DFT results

formula  system  functional  remark  result
SiO2-on-Si3N4 structure  interstitial O (charge +1; spin moment 1 μB; 0.6 Å into the amorphous Si3N4 from the interface; nearest its centre are O at 0.0 Å, Si at 1.6 Å and Si at 1.6 Å) in a stack  PBEsol on HSE06 geometries  atoms' shifts narrowly missed their lab check; one small model of the interface  change in Si 2p binding energy on introducing the defect (initial-state model, single atom, lower in value of 2 kinds of site 1.6 Å from the defect centre) 0.51 eV; defect-induced ΔEB(Si 2p) (initial state, one atom 1.6 Å from the defect center, higher of 2 distinct values there) 0.83 eV; initial-state N 1s XPS shift produced by the defect at a single atomic site 2.5 Å from its center 2.69 eV; change in O 1s binding energy on introducing the defect (initial-state model, single atom, lower in value of 2 kinds of site 2.5 Å from the defect centre) 0.21 eV; defect-induced ΔEB(O 1s) (initial state, one atom 2.5 Å from the defect center, higher of 2 distinct values there) 0.40 eV; initial-state N 1s XPS shift produced by the defect at a single atomic site 2.7 Å from its center 0.44 eV
SiO2 on Si0.75Ge0.25(001) pseudomorphic to Si  Si vacancy (charge -1; spin moment 1 μB; 3.4 Å into the Si0.75Ge0.25 from the interface; nearest its centre are Si at 0.3 Å, Si at 2.1 Å and Si at 2.4 Å) in a stack  PBEsol on HSE06 geometries  atoms' shifts narrowly missed their lab check; one small model of the interface; the alloy is an ordered stand-in; atoms move off their sites; a bond of the stack has broken; the defect has rebonded away from its first site  initial-state Si 2p XPS shift produced by the defect at a single atomic site 0.3 Å from its center -0.01 eV; initial-state Si 2p XPS shift produced by the defect at a single atomic site 2.1 Å from its center -0.04 eV; initial-state Si 2p XPS shift produced by the defect at a single atomic site 2.4 Å from its center -0.43 eV; initial-state Ge 2p XPS shift produced by the defect at a single atomic site 2.4 Å from its center -0.35 eV; initial-state Si 2p XPS shift produced by the defect at a single atomic site 2.8 Å from its center 0.35 eV; initial-state Si 2p XPS shift produced by the defect at a single atomic site 3.6 Å from its center -0.59 eV